Compound, Case, Method, Remark, Result
an isolated pair of neutral Al and Sc atoms, "lowest electronic state found, relative to the separate atoms", scalar-relativistic ωB97M-V, not checked against measurements, interaction energy (0.45 Å apart) 859.5 eV; interaction energy (0.5 Å apart) 634.4 eV; interaction energy (0.6 Å apart) 373.2 eV; interaction energy (0.7 Å apart) 240.2 eV; interaction energy (0.8 Å apart) 164.7 eV; interaction energy (0.9 Å apart) 113.4 eV
thallium–bismuth neutral-atom pair in isolation, "lowest-energy electronic solution found, vs. two non-interacting atoms", scalar-relativistic r2SCAN, "not checked against measurements; lacks spin-orbit coupling, which matters here", interaction energy (2 Å apart) 5.261 eV; interaction energy (2.2 Å apart) 1.639 eV; interaction energy (2.4 Å apart) -0.256 eV; interaction energy (2.6 Å apart) -1.026 eV
rubidium–tantalum neutral-atom pair in isolation, "lowest-energy electronic solution found, vs. two non-interacting atoms", scalar-relativistic ωB97M-V, not checked against measurements, interaction energy (0.35 Å apart) 9177.4 eV; interaction energy (0.4 Å apart) 6283.0 eV; interaction energy (0.45 Å apart) 4434.4 eV; interaction energy (0.5 Å apart) 3172.7 eV; interaction energy (0.6 Å apart) 1660.3 eV; interaction energy (0.7 Å apart) 936.9 eV
hydrogen–barium neutral-atom pair in isolation, "lowest-energy electronic solution found, vs. two non-interacting atoms", scalar-relativistic MP2, not checked against measurements, interaction energy (0.4 Å apart) 258.0 eV; interaction energy (0.45 Å apart) 194.7 eV; interaction energy (0.5 Å apart) 150.8 eV; interaction energy (0.6 Å apart) 93.76 eV; interaction energy (0.7 Å apart) 59.16 eV; interaction energy (0.8 Å apart) 37.93 eV
cadmium–tungsten neutral-atom pair in isolation, "lowest-energy electronic solution found, vs. two non-interacting atoms", scalar-relativistic LDA, "not checked against measurements; lacks spin-orbit coupling, which matters here", interaction energy (1.8 Å apart) 8.765 eV; interaction energy (2 Å apart) 3.235 eV; interaction energy (2.2 Å apart) 0.621 eV; interaction energy (2.4 Å apart) -0.501 eV; interaction energy (2.6 Å apart) -0.890 eV
pair of neutral Ar atoms in vacuum, "lowest-energy electronic solution found, vs. two non-interacting atoms", scalar-relativistic MP2, the same calculation in r2SCAN missed its lab check on noble gases' repulsion below 80 eV, interaction energy (2 Å apart) 4.446 eV; interaction energy (2.2 Å apart) 2.229 eV; interaction energy (2.4 Å apart) 1.077 eV; interaction energy (2.6 Å apart) 0.497 eV; interaction energy (2.8 Å apart) 0.214 eV; interaction energy (3 Å apart) 0.080 eV
titanium–hafnium neutral-atom pair in isolation, "lowest-energy electronic solution found, vs. two non-interacting atoms", scalar-relativistic LDA, "not checked against measurements; lacks spin-orbit coupling, which matters here", interaction energy (1.6 Å apart) 1.889 eV; interaction energy (1.8 Å apart) -2.446 eV; interaction energy (2 Å apart) -3.681 eV
hafnium–platinum neutral-atom pair in isolation, "lowest-energy electronic solution found, vs. two non-interacting atoms", scalar-relativistic r2SCAN, "not checked against measurements; lacks spin-orbit coupling, which matters here", interaction energy (1.8 Å apart) -0.860 eV; interaction energy (2 Å apart) -4.747 eV
iodine–thallium neutral-atom pair in isolation, "lowest-energy electronic solution found, vs. two non-interacting atoms", scalar-relativistic PBE0, not checked against measurements, interaction energy (0.9 Å apart) 586.6 eV; interaction energy (1 Å apart) 372.1 eV; interaction energy (1.1 Å apart) 238.0 eV
zirconium–tantalum neutral-atom pair in isolation, "lowest-energy electronic solution found, vs. two non-interacting atoms", scalar-relativistic CCSD(T), not checked against measurements, interaction energy (0.9 Å apart) 356.7 eV; interaction energy (1 Å apart) 217.4 eV
an isolated pair of neutral H and Os atoms, "lowest electronic state found, relative to the separate atoms", scalar-relativistic LDA, not checked against measurements, interaction energy (0.3 Å apart) 508.2 eV; interaction energy (0.35 Å apart) 349.3 eV; interaction energy (0.4 Å apart) 247.5 eV
nickel–indium neutral-atom pair in isolation, "lowest-energy electronic solution found, vs. two non-interacting atoms", scalar-relativistic LDA, not checked against measurements, interaction energy (2.2 Å apart) -2.864 eV
gallium–technetium neutral-atom pair in isolation, "lowest-energy electronic solution found, vs. two non-interacting atoms", scalar-relativistic r2SCAN, not checked against measurements; r2SCAN's free Tc atom has a configuration that isn't the lowest in CCSD(T), interaction energy (1.6 Å apart) 8.164 eV; interaction energy (1.8 Å apart) 1.483 eV; interaction energy (2 Å apart) -1.197 eV; interaction energy (2.2 Å apart) -2.047 eV
palladium–silver neutral-atom pair in isolation, "lowest-energy electronic solution found, vs. two non-interacting atoms", scalar-relativistic ωB97M-V, not checked against measurements, interaction energy (1.4 Å apart) 41.19 eV; interaction energy (1.5 Å apart) 26.62 eV; interaction energy (1.6 Å apart) 16.92 eV; interaction energy (1.8 Å apart) 6.377 eV; interaction energy (2 Å apart) 1.840 eV; interaction energy (2.2 Å apart) -0.079 eV
argon–calcium neutral-atom pair in isolation, "lowest-energy electronic solution found, vs. two non-interacting atoms", scalar-relativistic r2SCAN, not checked against measurements, interaction energy (1.1 Å apart) 65.94 eV; interaction energy (1.2 Å apart) 47.65 eV; interaction energy (1.3 Å apart) 34.06 eV; interaction energy (1.4 Å apart) 24.45 eV; interaction energy (1.5 Å apart) 17.49 eV; interaction energy (1.6 Å apart) 12.42 eV
an isolated pair of neutral V and Zn atoms, "lowest electronic state found, relative to the separate atoms", scalar-relativistic ωB97M-V, not checked against measurements, interaction energy (2 Å apart) 1.432 eV; interaction energy (2.2 Å apart) 0.420 eV; interaction energy (2.4 Å apart) -0.006 eV